Task: estimate the HSE06 result for Au_i in monoclinic HfO2 (total spin moment of 0 μB in the +3 charge state and 1 μB in the +2 charge state) (remark: one charge is never the lowest (negative U); such barriers missed their lab check, and real ones can be far lower).
Answer: classical capture barrier from the configuration-coordinate curves (electron capture at charge +3) 0.82 eV and Marcus capture barrier (electron capture at charge +3) 0.89 eV

Task: estimate the PBE0-D3(BJ)//ωB97X-D3(BJ) result for the gas-phase ligand exchange TiCl4 + SiH2Cl2 → TiHCl3 + SiHCl3 (remark: not checked against measurements; part of the path wasn't followed, so the barrier may be higher).
Answer: transition-state enthalpy at 298 K (relative to the separated reactants, singlet path) 97.0 kJ/mol

Task: estimate the LAK on r2SCAN geometries result for β-Ga2O3 (space group C2/m) doped with 6.3×10²⁰ cm⁻³ Hf substituting for 1.67% of the Ga (ordered array of neutral impurities, 6 nearest-neighbor O, pure host's r2SCAN lattice, spin-orbit coupling neglected) (remark: not checked against measurements).
Answer: band velocity relative to the undoped band's (corrected for the array's band folding, at the Fermi surface) 0.99, spectral weight kept by the unfolded band (at the Fermi surface) 99 %, share of the band on Hf (at the Fermi surface) 0.5 % and share of the band on the replaced atom before doping (at the Fermi surface) 0.9 %

Task: estimate the rev-vdW-DF2 result for bulk solid Hf(C5H5)2Cl2 (hypothetical molecular crystal built by substitution into the Zr analogue's structure, P-1, 4 f.u. per primitive cell) (remark: this method missed its lab check on differences between like compounds; probably too high, as the crystal has no thermal expansion or disorder).
Answer: sublimation entropy at 298 K and 1 bar 204 J/(mol K)

Q: What does HSE06 ΔSCF on r2SCAN+rVV10 geometries give for a surface Mg atom (bonded to 5 O, and to F of the adsorbate; 0.2 Å above the adsorbate-free surface's top heavy atom) beside reacted HF (split into F (on Mg) and H (on O)) on clean MgO(100) surface (adsorbate coverage of 0.71 per nm²) (remark: its lab check passed, but had no case like this; its calibration, in a metal, may not carry over; other products may be lower)?
A: The core-level Mg 2p3/2 binding energy (from the vacuum level of the adsorbate-free surface, calibrated to one measured line) is 53.81 eV.

Task: estimate the r2SCAN+rVV10 + harmonic transition-state theory on rescaled r2SCAN geometries and vibrations result for H migration by the interstitial mechanism in TaC [Fm-3m] (no tunneling, under 1 bar of H2, as if the solution stayed dilute and no compound formed) (remark: not checked against measurements).
Answer: log10 of the permeability in atoms/(m s) (100 °C) -15.3, log10 of the permeability in atoms/(m s) (400 °C) 0.1 and log10 of the permeability in atoms/(m s) (800 °C) 7.3

Task: estimate the scalar-relativistic MP2 result for a free pair of neutral boron and germanium atoms (lowest-lying state found, classical elastic scattering, repulsive part of the interaction, vs. relative kinetic energy) (remark: not checked against measurements).
Answer: momentum-transfer cross section (at 100 eV) 2.06 Å², momentum-transfer cross section (at 300 eV) 1.10 Å², momentum-transfer cross section (at 1000 eV) 0.502 Å² and momentum-transfer cross section (at 3000 eV) 0.199 Å²

Task: estimate the PBEsol result for the bcc Mo Σ3 (112)[1-10] coherent twin boundary with P at the boundary (1.37 at/nm² of solute) (remark: the same calculation in r2SCAN missed its lab check).
Answer: segregation energy from its most stable site in bulk Mo (negative if bound) (most stable site) -0.39 eV

Task: estimate the r2SCAN ΔSCF on HSE06 geometries result for an added O atom (bonded to 1 C at 1.43 Å and 1 Si at 1.73 Å with an angle of 123°; 0.6 Å into the amorphous SiO2 from the interface at the C face (000-1) of 4H-SiC) at interstitial O (charge -2; 0.6 Å into the amorphous SiO2 from the interface at the C face (000-1) of 4H-SiC) in a stack of nitrided SiO2 on the (0001) and (000-1) faces of 4H-SiC (remark: atoms' shifts narrowly missed their lab check; one small model of the interface; a lower structure may be missing).
Answer: core-level O 1s binding-energy shift (relative to the mean line inside the amorphous SiO2 without the defect) -2.55 eV

Q: What does r2SCAN+rVV10 give for initially bare Cu(100), after adsorbing 23.7 O per nm² (1.01 nm² cell) (remark: a rebuilt layer, which a real surface needn't reach; its electronic state is in doubt; r2SCAN+rVV10's magnetism here may be an artefact; this method missed its lab check on level shifts)?
A: The work function is 5.73 eV and the change in work function from the unmodified surface is 1.13 eV.

Task: estimate the PBEsol result for the Al adatom on Al-terminated D513 Ni2Al3(10-11) (ideal cut, lowest-energy termination) (remark: the same calculation in r2SCAN missed its lab check on pure metals' adatoms).
Answer: migration barrier (along [010]) 0.78 eV, activation energy of diffusion, formation plus migration (along [010], stoichiometric crystal at 300 °C) 1.01 eV, migration barrier (across [010]) 1.02 eV and activation energy of diffusion, formation plus migration (across [010], stoichiometric crystal at 300 °C) 1.24 eV

Task: estimate the HSE06 on r2SCAN+rVV10 geometries result for zinc blende ZnO doped with 4.17% Cd on the cation sites (stress-free, Zn46Cd2O48 SQS supercell, one configuration) (remark: this method missed its lab check).
Answer: computed band gap (counting any defect levels) 2.3 eV

Task: estimate the transition-state theory on r2SCAN+rVV10 result for the ligand transfer O* + COF2 → O-COF* + F*, which hands F to a top Zn atom (originally bonded to 3 O) on ZnO(10-10) (wurtzite, P6_3mc, bare surface) (A = 1.34 nm² per surface cell) (remark: not checked against measurements).
Answer: log10 of the rate constant of crossing the barrier in s⁻¹ (from the adsorbed state, 150 °C) 10.9, log10 of the rate constant of crossing the barrier in s⁻¹ (from the adsorbed state, 250 °C) 11.2 and log10 of the rate constant of crossing the barrier in s⁻¹ (from the adsorbed state, 350 °C) 11.5

Q: What does r2SCAN+rVV10 give for EtCpH adsorbed on α-cristobalite SiO2(101) with 4.9 single silanols per nm² (coverage 0.61 per nm², intact)?
A: The shortest nonbonded distance from adsorbate C to surface H is 2.10 Å.

Q: What does r2SCAN give for self-trapped holes (a peroxide at charge +2) in amorphous In-Ga-Zn oxide (In:Ga:Zn = 3:1:2) (on atoms within a few Å of an O site at the top of the valence band, originally bonded to Zn at 1.86 Å, Zn at 1.92 Å, Zn at 1.96 Å, Fermi level at the conduction band minimum, against the perfect film) (remark: a learned potential made the glass; not checked against measurements, and a related check on crystals missed; a single hole may be bound too weakly; one site in one model)?
A: The formation energy (charge +1) is 1.11 eV.

Q: What does ωB97M-V//ωB97X-D3(BJ) give for the gas-phase dissociation MgCl(SMe)⁺ → MgCl⁺ + SMe (remark: not checked against measurements)?
A: The dissociation energy at 0 K is 2.04 eV.